Q: What does BEEF-vdW on rev-vdW-DF2 geometries give for an ordered monolayer of the amine C18H39N (R-NH2 → RNH2*, R = octadecyl) on pristine Co(0001) (4.76 molecules per square nanometre, with 1 in the computational cell) (remark: not checked against measurements; uncertain by about 0.2 μB)?
A: The change in slab spin moment due to the molecular overlayer (ferromagnetic state) is -0.3 μB per molecule.

Q: What does BEEF-vdW on rev-vdW-DF2 geometries give for an ordered monolayer of the thiol C4H10S (R-SH → RS* + ½ H2, R = butyl) on pristine Ni(111) (4.81 molecules per square nanometre, with 1 in the computational cell) (remark: not checked against measurements; uncertain by about 0.2 μB)?
A: The change in slab spin moment due to the molecular overlayer (ferromagnetic state) is -0.4 μB per molecule.